DFT results

wurtzite zinc oxide (space group P63mc, No. 186), Cr_{Zn}, charge +1, spin 3/2, about Cs symmetry, nucleus: Zn with 4 O at 1.95 to 2.03 Å, 3.29 Å from the atom with the most spin, mean of 2 alike
functional: r2SCAN on HSE06 geometries
remark: the isotropic part lacks core polarization
isotropic ⁶⁷Zn hyperfine coupling a: 3.72 MHz
axial ⁶⁷Zn hyperfine coupling b (A∥ = a + 2b): 0.20 MHz